DFT results

r2SCAN+rVV10 gives an M-phase (P21/c) Hf0.5Zr0.5O2 (-111) film with 3 layers of metal ions and vacuum on both sides (layer-by-layer Hf/Zr alternation, 4 O per surface exchanged for F (2 F per O) in a 44 Å² cell) (remark: not checked against measurements) an average bond length of 3-fold coordinated O at the surface with the lower vacuum level of 2.06 Å, a mean net Bader charge of O with 3 nearest-neighbor cations at the face with the lower E_vac of -1.26 e, an average bond length of 4-fold coordinated O at the surface with the lower vacuum level of 2.20 Å and a mean net Bader charge of O with 4 nearest-neighbor cations at the face with the lower E_vac of -1.33 e.